HfVO₄ (R3̄m, #166) | PBEsol | ρ_calc: 8.447 g/cm3 | avg. NN distance r_NN: 2.060 angstrom | length of lattice vector a: 3.465 angstrom | unit-cell edge length c: 16.65 angstrom | avg. NN distance at the V site (8 neighbors): 2.068 angstrom
MnFe₂Si (Fm3̄m, #225) | PBE (remark: not the ground state) | ρ_calc: 7.428 g/cm3 | avg. NN distance r_NN: 2.418 angstrom | length of lattice vector a: 5.584 angstrom | avg. NN distance at the Fe site (8 neighbors): 2.418 angstrom [lab value: a = 5.663 Å (L21, 298 K)]
Sc₂GaAlO₆ (Cm, #8) | PBEsol | ρ_calc: 4.084 g/cm3 | avg. NN distance r_NN: 1.859 angstrom | length of lattice vector a: 12.70 angstrom | b lattice parameter: 3.140 angstrom | unit-cell edge length c: 5.892 angstrom | β (conventional cell): 102.0 °
ZrNiSi4 (P2/c) | PBEsol | ρ_calc: 5.048 g/cm3 | avg. NN distance r_NN: 2.422 angstrom | length of lattice vector a: 4.891 angstrom | b lattice parameter: 8.442 angstrom | unit-cell edge length c: 4.780 angstrom | β (conventional cell): 119.0 °
epsilon-triiron nitride | PBEsol (remark: doubtful) | ρ_calc: 7.795 g/cm3 [lab value: density 7.36 g/cm³]
Li₂AgIn (Fm3̄m, #225) | PBEsol | ρ_calc: 5.981 g/cm3 | avg. NN distance r_NN: 2.773 angstrom | length of lattice vector a: 6.405 angstrom | avg. NN distance at the In site (8 neighbors): 2.773 angstrom
Ti₃Hf₃C₄Si₂ (P3m1, #156) | PBEsol | ρ_calc: 8.321 g/cm3 | avg. NN distance r_NN: 2.269 angstrom | length of lattice vector a: 3.162 angstrom | unit-cell edge length c: 18.05 angstrom | mean first-shell distance ⟨R⟩ for the Hf site: 2.245 angstrom
ZnPbSTe (R3m, #160) | PBEsol | ρ_calc: 7.176 g/cm3 | avg. NN distance r_NN: 2.699 angstrom | length of lattice vector a: 3.975 angstrom | avg. NN distance at the Zn site (6 neighbors): 2.809 angstrom
rock-salt gallium(III) arsenide | PBE | ρ_calc: 6.104 g/cm3 | avg. NN distance r_NN: 2.700 angstrom | length of lattice vector a: 5.399 angstrom | minimum Ga–neighbor distance d_min: 2.700 angstrom [lab value: GaAs (cubic, F-43m): density 5307 kg/m³, or 5.307 g/cm³ (single crystal)]
TaInSe₂ (P6̄m2, #187) | PBE | ρ_calc: 7.675 g/cm3 | avg. NN distance r_NN: 2.721 angstrom | length of lattice vector a: 3.456 angstrom | unit-cell edge length c: 9.493 angstrom | avg. NN distance at the Se site (3 neighbors): 2.603 angstrom
CoPd₂Mn (Cm, #8) | PBE | ρ_calc: 9.629 g/cm3 | avg. NN distance r_NN: 2.613 angstrom | length of lattice vector a: 9.065 angstrom | b lattice parameter: 2.774 angstrom | unit-cell edge length c: 4.623 angstrom | β (conventional cell): 104.3 °
MoB2 (P63/mmc) | r²SCAN | ρ_calc: 6.820 g/cm3 | avg. NN distance r_NN: 1.948 angstrom | length of lattice vector a: 2.925 angstrom | unit-cell edge length c: 7.729 angstrom | avg. NN distance at the Mo site (8 neighbors): 2.316 angstrom [lab value: MoB2 (phase not stated): density 7.78 g/cm³ (X-ray density)]
Heusler Ni₂MnIn | PBE | ρ_calc: 8.567 g/cm3 | avg. NN distance r_NN: 2.624 angstrom | length of lattice vector a: 6.061 angstrom | avg. NN distance at the In site (8 neighbors): 2.624 angstrom [lab value: a = 6.071 Å (L2_1, X-ray diffraction)]
cubic tin monotelluride, under biaxial strain of -3% in the (001) plane | PBEsol | ρ_calc: 6.997 g/cm3 | avg. NN distance r_NN: 3.049 angstrom | shortest Te–neighbor distance in the first coordination shell: 3.049 angstrom | longest center-to-vertex distance in the Te coordination polyhedron: 3.144 angstrom | lattice strain perpendicular to the (001) planes: 0.032 % [lab value: unstrained SnTe (rock salt, Fm-3m): density 6383 kg/m³ (300 K)]
zirconium fluoride (P2/c, #13) | r2SCAN+D3(BJ) | ρ_calc: 4.609 g/cm3 | avg. NN distance r_NN: 2.112 angstrom | length of lattice vector a: 5.470 angstrom | b lattice parameter: 4.965 angstrom | unit-cell edge length c: 4.981 angstrom | β (conventional cell): 117.0 ° [lab value: ZrF4 (C2/c): density 4.5 g/cm³]
HfSiN2O (Cc) | PBEsol | ρ_calc: 5.529 g/cm3 | avg. NN distance r_NN: 1.726 angstrom | length of lattice vector a: 10.04 angstrom | b lattice parameter: 5.619 angstrom | unit-cell edge length c: 5.339 angstrom | β (conventional cell): 91.42 °